First-principles data

Crystal, Symmetry, System, Theory, γ_surf [J/m²]
cubic Fe17Mn12, "I-43m, cubic", (211) surface, r2SCAN, 1.98
trigonal HfTeS, "P3m1, trigonal", (0001) surface, r²SCAN+rVV10, 0.16
monoclinic AgCu18Sr17P18, "C2, monoclinic", (100) surface, r2SCAN, 0.81
La3Al4Si6, P-3m1, (10-12) surface, r2SCAN, 0.83